Computed values

Within transition-state theory on optB88-vdW//r²SCAN+rVV10 (no better than guessing on published processes), the initial uptake of Hf(NO3)4 after the inhibitor aniline (100 Pa; a full layer wherever it stays) on bare W(110) versus amorphous Si3N4 with 4.3 NH2 and 4.3 NH per nm² (precursor at 10 Pa) (remark: r2SCAN+rVV10 missed its lab check on sticking probabilities; first steps on ideal surfaces, not a film's selectivity; one patch of a glass that a learned potential made; the slab has a lower form; this approach missed its lab check on selectivity; uptake on Si3N4 may be too high; uptake on W(110) is rough) is found to have a log10(R_W(110)/R_Si3N4) for uptake at 150 °C of 0.0, a log10(R_W(110)/R_Si3N4) for uptake at 250 °C of 0.5 and a log10(R_W(110)/R_Si3N4) for uptake at 350 °C of 1.4.